a 6-layer stack of BN in Ab Bc Ca Bc Ab Bc stacking (sites lettered from the bottom, anions in capitals) was studied in HSE06 on r²SCAN+rVV10 geometries (remark: not checked against measurements), where its share of the conduction band minimum on layer 5 from the bottom equals 9 % and its share of the conduction band minimum on layer 6 from the bottom equals 2 %.